Simulation summary

FeB in Pnma, -4.5% uniaxial strain along [100], other dimensions held / PBE / computed band gap 0.00 eV [observed: unstrained FeB (Pnma): band gap 0 eV (a metal, no gap)]
SbTaAs₂Cl₂ in P3m1, under 4 GPa / PBE+D3(BJ) / computed band gap 0.00 eV
In₃GaO₆ in R3 / r²SCAN / computed band gap 2.05 eV
Au4Ag in C2/m, +0.5% uniaxial strain along [010] / PBEsol / computed band gap 0.00 eV